formula & space group & system & method & remark & result \\
\hline
FeGeRe$_2$ & I-4m2 & (112) surface & r²SCAN & - & adsorption energy of whole NH3 in r2SCAN -0.98 eV \\
Al$_2$IrO$_6$ & P4$_2$/mnm & (110) surface & r2SCAN+rVV10 & - & work function 6.9 eV \\
Cu$_3$GeSe$_4$ & I-42m & - & r²SCAN & - & density 5.70 g/cm³; energy above competing phases -15 meV/atom; cohesive energy 3.52 eV/atom; states at Fermi level 0.52 per eV per atom \\
ordered YTe$_{0.2}$Se$_{0.8}$ & R-3m & - & r2SCAN+rVV10 & - & density 5.98 g/cm³; energy above competing phases 29 meV/atom; cohesive energy 5.44 eV/atom; states at Fermi level 0.54 per eV per atom \\
Ca3TeO6 & P21/c & - & HSE06 & - & calculated least direct gap 5.82 eV; calculated band gap with spin-orbit coupling 5.54 eV; density 4.40 g/cm³; energy above competing phases 16 meV/atom \\
FO$_4$Sb$_3$ & P2/c & (210) surface & r2SCAN+rVV10 & - & surface energy 0.4 J/m² \\
Ge$_2$Na$_4$Te$_5$ & P-1 & - & r2SCAN+rVV10 & - & formation energy -0.7 eV per atom \\
GeTe$_6$Ti & C2/m & $\mathrm{Ga_{i}}$ defect & the study of a defect (r2SCAN+rVV10, against HSE06's band edges) & - & defect's formation energy in mid-gap, under the growth that favours it 1.66 eV; interstitial's formation energy in mid-gap, from its element 0.74 eV \\
Ba$_6$CeO$_8$ & Fm-3m & - & r2SCAN+rVV10 & - & shear modulus 38 GPa; Young's modulus 99 GPa \\
Y16Rh15Cd & Fm-3m & (211) surface & r²SCAN & - & surface energy 1.4 J/m² \\
Ti5Hg3 & P4/mmm & - & r²SCAN & - & formation energy -0.1 eV per atom \\
Bi$_8$Lu$_7$O$_{32}$Zr & I222 & - & B3LYP & - & magnetic moment 0.0 μB per atom \\
Ga$_2$GeMgN$_4$ & I-42m & (112) surface & r²SCAN & may be polar & surface energy 2.6 J/m² \\
RbScSe$_3$Zn & Cmcm & element: Zn & r2SCAN, initial state alone & - & mean initial-state estimate of the Zn 2p3/2 binding energy 1020.28 eV; range of the initial-state estimates of Zn 2p3/2 over the sites 0.00 eV \\
Ca$_4$Sb$_2$Te & I-42d & (112) surface & r2SCAN+rVV10 & - & surface energy 0.8 J/m² \\
ErInO$_3$ & P6$_3$cm & - & r²SCAN & - & shear modulus 66 GPa; Young's modulus 175 GPa \\
Co$_2$Fe & I4/mmm & - & OFR2 & - & volume 11 Å³ per atom \\
GaMn$_7$N & P4mm & - & r²SCAN & - & bulk modulus 89 GPa \\
ordered Ba$_{0.5}$Ca$_{1.5}$PbO$_4$ & Pm & (11-1) surface & r²SCAN & - & surface energy 0.8 J/m² \\
Co$_4$Ni & I4/m & - & r²SCAN & - & formation energy 0.0 eV per atom \\
HfS & P4/nmm & - & r2SCAN, for its lowest face & - & surface energy 0.42 J/m²; work function 3.60 eV \\
CuHfSi & Pnma & - & r²SCAN & - & volume 15 Å³ per atom \\
BeNi$_2$ & I4/mmm & (103) surface & r²SCAN & - & work function 5.1 eV \\
In$_2$S$_2$Te & I4$_1$md & - & r2SCAN+rVV10 & - & volume 31 Å³ per atom \\